DFT results

- AgSe (Fm-3m): DFT-PBEsol calculated density 7.870 g cm⁻³, nearest-neighbor distance averaged over all atoms 2.701 angstrom, lattice parameter a 5.403 angstrom, mean distance between the selenium site and the 3 closest atoms 2.701 angstrom
- rock-salt ZrN: DFT-PBEsol calculated density 7.399 g cm⁻³, nearest-neighbor distance averaged over all atoms 2.277 angstrom, lattice parameter a 4.554 angstrom, mean distance between the nitrogen site and the 6 closest atoms 2.277 angstrom; vs experiment: density 7.32 g/cm³ (cubic, 293 K), a = 4.61 Å (rock salt)